When Ir4SrSi3 in P4/mmm is calculated with r²SCAN, the shear modulus is 84.7 GPa, the elastic modulus (E) is 211 GPa, the Poisson's coefficient ν is 0.25, the mass density is 11.8 g/cm^3, the bulk modulus is 130 GPa and the universal anisotropy index (5G_V/G_R + K_V/K_R − 6) is 0.77.
We ran r²SCAN on Ag5YRa2S6 in C2/m and found that its calculated minimum direct energy gap is 1.72 eV and its calculated band gap in the presence of spin-orbit coupling is 1.71 eV.